C3MoW2 (R32)
functional: r²SCAN
mass density: 13.32 g cm⁻³
energy relative to the most stable decomposition products: 0 meV per atom
E_coh: 7.57 eV atom⁻¹
DOS at E_F: 0.15 per eV per atom

AcGaO3 (R-3c)
functional: r²SCAN
mass density: 9.30 g cm⁻³
energy relative to the most stable decomposition products: -46 meV per atom
E_coh: 5.94 eV atom⁻¹

lanthanum oxyselenide (P-3m1)
functional: r2SCAN+rVV10
mass density: 6.27 g cm⁻³
energy relative to the most stable decomposition products: -113 meV per atom
E_coh: 6.79 eV atom⁻¹

BiTe3 (C2)
functional: r2SCAN+rVV10
mass density: 7.24 g cm⁻³
energy relative to the most stable decomposition products: 38 meV per atom
E_coh: 2.62 eV atom⁻¹

NaYO2 (C2/c)
functional: r²SCAN
mass density: 4.40 g cm⁻³
energy relative to the most stable decomposition products: -124 meV per atom
E_coh: 5.77 eV atom⁻¹

F6Hg4S (P4_2/nmc)
functional: r²SCAN
mass density: 8.57 g cm⁻³
energy relative to the most stable decomposition products: 5 meV per atom
E_coh: 2.32 eV atom⁻¹

CeNi3 (R-3m)
functional: r²SCAN
mass density: 9.27 g cm⁻³
energy relative to the most stable decomposition products: 0 meV per atom
E_coh: 4.81 eV atom⁻¹
DOS at E_F: 1.04 per eV per atom

C4Ta3Zr (R-3m)
functional: r²SCAN
mass density: 12.28 g cm⁻³
energy relative to the most stable decomposition products: 4 meV per atom
E_coh: 8.29 eV atom⁻¹
DOS at E_F: 0.28 per eV per atom

Li2PtAl (F-43m)
functional: GGA-PBE
mass density: 7.07 g cm⁻³
energy relative to the most stable decomposition products: -71 meV per atom
E_coh: 3.75 eV atom⁻¹
DOS at E_F: 0.35 per eV per atom

AuMg2 (Pnma)
functional: r²SCAN
mass density: 7.16 g cm⁻³
energy relative to the most stable decomposition products: -9 meV per atom
E_coh: 2.80 eV atom⁻¹
DOS at E_F: 0.34 per eV per atom

phosphorus oxynitride (P3_2)
functional: r²SCAN
mass density: 3.02 g cm⁻³
energy relative to the most stable decomposition products: 27 meV per atom
E_coh: 4.93 eV atom⁻¹

Ga2SnO4Cl2 (C2/m)
functional: r2SCAN+rVV10
mass density: 4.81 g cm⁻³
energy relative to the most stable decomposition products: 92 meV per atom
E_coh: 4.38 eV atom⁻¹

PbPd2Yb (Fm-3m)
functional: LDA
mass density: 13.24 g cm⁻³
DOS at E_F: 1.15 per eV per atom

BBr2Zr2 (R-3m)
functional: rev-vdW-DF2
mass density: 5.60 g cm⁻³
energy relative to the most stable decomposition products: -52 meV per atom
DOS at E_F: 0.27 per eV per atom

F7O8Sc5Sn4 (P1)
functional: r2SCAN+rVV10
mass density: 4.55 g cm⁻³
energy relative to the most stable decomposition products: 104 meV per atom
E_coh: 5.83 eV atom⁻¹

LuRbS2 (R-3m)
functional: r²SCAN
mass density: 5.13 g cm⁻³
energy relative to the most stable decomposition products: -198 meV per atom
E_coh: 4.83 eV atom⁻¹